- Nb4Rh4As3P (space group Pm): r2SCAN+rVV10 (remark: doubtful: it includes the strain energy of another functional's geometry) E_f -0.76 eV atom⁻¹
- Zr3CoPd2Ge3 (space group Amm2): TPSS (remark: doubtful: it includes the strain energy of another functional's geometry) E_f -0.84 eV atom⁻¹
- Nb4CrCuB4 (space group P4/m): SCAN+rVV10 (remark: doubtful: it includes the strain energy of another functional's geometry) E_f -0.59 eV atom⁻¹
- Hf2IrSi2 (space group C2/m): MACE-MPA-0 (machine-learned potential) E_f -0.95 eV atom⁻¹
- Hf3Sn (space group Pm-3n): vdW-DF3-opt1 (remark: doubtful: it includes the strain energy of another functional's geometry) E_f -0.24 eV atom⁻¹
- Ti4MoRh3 (space group P4/mmm): RPA@r2SCAN E_f -0.62 eV atom⁻¹
- Ge3Pb5 (space group Fmm2): DFT-HSE06 (remark: doubtful: it includes the strain energy of another functional's geometry) E_f 0.27 eV atom⁻¹
- GaNi6Si (space group P4/mmm): DFT-PBEsol E_f -0.41 eV atom⁻¹
- SbGaO3 (space group R3m): MACE-MPA-0 (machine-learned potential) E_f -1.64 eV atom⁻¹
- ZrSeTe (space group Cm): rev-vdW-DF2 E_f -1.13 eV atom⁻¹
- Ga2GeTe4 (space group I-4m2): PET-MAD-S 1.6 (machine-learned potential) E_f -0.06 eV atom⁻¹
- MgZrPdHg (space group F-43m): DFT-r2SCAN E_f -0.48 eV atom⁻¹
- CuIn3Sb2Te2 (space group P-4m2): DFT-PBEsol E_f -0.14 eV atom⁻¹
- Ba2VO3H (space group Immm): r2SCAN+rVV10 E_f -2.48 eV atom⁻¹
- H4Hg2N2BrCl (space group Pmm2): rev-vdW-DF2 E_f -0.36 eV atom⁻¹
- TiMnPd6 (space group P4/mmm): LAK (remark: doubtful: it includes the strain energy of another functional's geometry) E_f -0.42 eV atom⁻¹
- Ti3Cr5 (space group Im-3m): DFT-r2SCAN (remark: doubtful) E_f 0.10 eV atom⁻¹
- Sc4IrCoNi2 (space group R-3m): DFT-PBEsol E_f -0.59 eV atom⁻¹
- YCrRh6 (space group P4/mmm): DFT (LDA) E_f -0.29 eV atom⁻¹
- BaSrSeTe (space group R3m): DFT-r2SCAN E_f -2.21 eV atom⁻¹
- MnGa2SbO8 (space group Cmmm): r2SCAN+rVV10 (remark: doubtful: it includes the strain energy of another functional's geometry) E_f -1.82 eV atom⁻¹
- Rb2CdPbTe4 (space group I-42m): BEEF-vdW E_f -0.61 eV atom⁻¹
- Cu2GeO3 (space group Cm): SOGGA11 (remark: doubtful: it includes the strain energy of another functional's geometry) E_f -0.46 eV atom⁻¹
- Ag3Ge (space group Pm-3m): SOGGA11 (remark: doubtful: it includes the strain energy of another functional's geometry) E_f 0.07 eV atom⁻¹
- NbIr2Co (space group P4/mmm): DFT (LDA) E_f -0.49 eV atom⁻¹
- Mg4PdAu2 (space group R-3m): DFT (LDA) (remark: doubtful: it includes the strain energy of another functional's geometry) E_f -0.62 eV atom⁻¹
- Cs3RbCl4 (space group Im-3m): PET-MAD-S 1.6 (machine-learned potential) E_f -2.25 eV atom⁻¹
- Co5Al (space group P4/mmm): DFT-r2SCAN E_f -0.17 eV atom⁻¹
- RuAl2B2 (space group P4/mbm): SevenNet-0 (machine-learned potential) E_f -0.34 eV atom⁻¹
- ZrNi2Ge3 (space group I4/mmm): BEEF-vdW (remark: doubtful: it includes the strain energy of another functional's geometry) E_f -0.42 eV atom⁻¹
- Fr4CdP2 (space group R-3m): DFT-PBEsol E_f -0.27 eV atom⁻¹
- UV2 (space group P6/mmm): MS-PBEl E_f 0.52 eV atom⁻¹